rev-vdW-DF2 predicts that atomic O on the Ni-terminated δ-Ni2Si(100) surface (axes b < a < c, the most weakly bound atom of an adsorbed layer of 9.6 O atoms/nm² (5 per cell), with the others left on the surface, most stable site) (remark: metastable, as a structure with another adatom moved lies lower) has a vibrational wavenumber of O in the frozen host (lowest of its three modes) of 164 1/cm, an O vibrational frequency (second highest of three modes, frozen lattice) of 491 1/cm and a vibrational wavenumber of O in the frozen host (highest of its three modes) of 770 1/cm.

rev-vdW-DF2 gives Ir(CH2CHCH2)(CH2CCH2)* → Ir(CH2CHCH2)* + CH2CCH2* on Ir(211) (remark: this method puts whole depositions too far uphill) a reaction energy E_rxn, non-interacting separate adsorbates of -0.18 eV.

RPBE//rev-vdW-DF2 gives SiI3CH2CHCH2* → CH2CHCH2* + SiI3* on Si-terminated PtSi(011) (b < a < c) (remark: not checked against measurements; a pose with a barely broken bond is lower) a reaction energy E_rxn, non-interacting separate adsorbates of -0.59 eV.

r²SCAN ΔSCF on r²SCAN+rVV10 geometries predicts that a surface O atom (bonded to H and Hf, and to W of the adsorbate; donating an H bond to O; 0.1 Å above the adsorbate-free surface's top heavy atom) beside intact adsorbed WF6 on hydroxylated monoclinic HfO2 (-111) facet with 2.3 terminal OH and 2.3 μ-OH groups per nm² (adsorbed at an areal density of 0.76/nm²) (remark: its lab check passed, but had no case like this) has an O 1s BE (vs. E_vac of the adsorbate-free surface, one-point calibration to experiment) of 537.21 eV, a ΔBE(O 1s) vs. the substrate peak of 2.01 eV, an O 1s initial-state shift vs. the substrate line of 1.27 eV and an O 1s core-level shift from the substrate line (final-state part only) of 0.74 eV.

r²SCAN+rVV10 gives a single Ag adatom at a close-packed step of Ag(100) an adatom energy at the step bottom relative to the terrace of -0.319 eV.

DFT (r2SCAN) gives B on Si's site at the 90° Shockley partial in Si (space group Fd-3m) (Burgers vector 1/6⟨112⟩, line along ⟨110⟩, glide plane (111), core structure: glide set, with the single-period reconstruction, one defect per 15.4 Å of line) (remark: this method missed its lab check) a dislocation binding energy of the defect with charge -1, positive if attractive of 0.43 eV.

DFT (LDA) predicts that rock-salt MgO with 4 Be for Mg in 16 formula units (one quasi-random cell, (001) film clamped to the lattice of TiN, space group P1, pseudocubic axes a ≤ b) (remark: not checked against measurements; includes local shifts around the defects) has an average polar shift of Mg in the a direction of 0.050 angstrom, a mean Mg polar displacement along the b axis of 0.054 angstrom, a mean polar off-centring of magnesium along the c axis of 0.063 angstrom and an ionic polarisation (point-charge model, formal valences) of 51.0 μC/cm2.

B2GP-PLYP-D3(BJ)//ωB97X-D3(BJ) gives the gas-phase dissociative ionization e⁻ + IrO(OH) → Ir(OH) + O⁺ + 2 e⁻ (remark: not checked against measurements; includes a large, rough spin-orbit shift) a thermodynamic threshold energy at 0 K of 19.80 eV.